DFT results

Crystal & Symmetry & Method & Result \\
\hline
Co1 Rh2 Zr3 & Cmmm & r2SCAN & nearest neighbours (Zr–Co) 2.77 Å; nearest neighbours (Zr–Rh) 2.81 Å \\
Sc7HfZr4 & P2/m & r2SCAN & nearest neighbours (Sc–Zr) 2.86 Å; nearest neighbours (Zr–Zr) 2.87 Å; nearest neighbours (Sc–Sc) 2.95 Å; nearest neighbours (Sc–Hf) 3.19 Å \\
Hg2 Mg2 O6 Ru1 & C2/m & r2SCAN & nearest neighbours (Ru–O) 1.91 Å; nearest neighbours (Hg–O) 2.00 Å; nearest neighbours (Mg–O) 2.06 Å \\
KYCrCl6 & C2/c & r²SCAN+U+rVV10 & nearest neighbours (Cr–Cl) 2.41 Å; nearest neighbours (Y–Cl) 2.58 Å; nearest neighbours (K–Cl) 3.06 Å \\
Ga2 O3 & R-3 & r2SCAN & nearest neighbours (Ga–O) 1.89 Å \\
Tl3NpSb3S8 & R-3m & r²SCAN+rVV10 & nearest neighbours (Np–S) 2.70 Å; nearest neighbours (Sb–S) 2.75 Å; nearest neighbours (Tl–S) 3.16 Å \\
Al2 Hf6 Ni1 & P-62m & r2SCAN & nearest neighbours (Hf–Ni) 2.58 Å; nearest neighbours (Hf–Al) 2.91 Å \\
B4 Cu1 O10 Tm2 & P21/c & r²SCAN+U & nearest neighbours (B–O) 1.41 Å; nearest neighbours (Cu–O) 1.93 Å; nearest neighbours (Tm–O) 2.17 Å \\
Al3 Cu2 Ir1 Sc3 & P-62m & r2SCAN & nearest neighbours (Cu–Al) 2.54 Å; nearest neighbours (Ir–Al) 2.59 Å; nearest neighbours (Sc–Ir) 2.73 Å \\
Ba1 Cu2 Ge2 O7 & Pnma & r²SCAN+U & nearest neighbours (Ge–O) 1.74 Å; nearest neighbours (Cu–O) 1.92 Å; nearest neighbours (Ba–O) 2.69 Å \\
Lu1 Pt1 Sn1 & P-62m & r2SCAN & nearest neighbours (Pt–Sn) 2.76 Å; nearest neighbours (Lu–Pt) 2.98 Å \\
C15H16FeO2 & P21 & r²SCAN+rVV10 & nearest neighbours (H–C) 1.08 Å; nearest neighbours (C–O) 1.21 Å; nearest neighbours (C–C) 1.43 Å; nearest neighbours (Fe–C) 2.02 Å \\
Cu1 Mn1 Pt1 Rh1 & Pmmm & r2SCAN & nearest neighbours (Mn–Rh) 2.63 Å; nearest neighbours (Pt–Cu) 2.63 Å \\
B3 Co1 V1 & Cmcm & r2SCAN & nearest neighbours (B–B) 1.72 Å; nearest neighbours (Co–B) 2.02 Å; nearest neighbours (V–B) 2.27 Å \\
F6 Fe1 K2 & C2/m & r²SCAN+U & nearest neighbours (Fe–F) 1.79 Å; nearest neighbours (K–F) 2.75 Å \\
Be2 Cl8 Rb1 Y1 & R-3 & r²SCAN+rVV10 & nearest neighbours (Be–Cl) 1.93 Å; nearest neighbours (Y–Cl) 2.65 Å; nearest neighbours (Rb–Cl) 3.55 Å \\